First-principles data

Within DFT (PBEsol), Zr2NbCN2 (Pm, monoclinic) is found to have a density of states N(E) averaged over approximately E_F ± 0.4 eV of 0.511 states/eV per atom.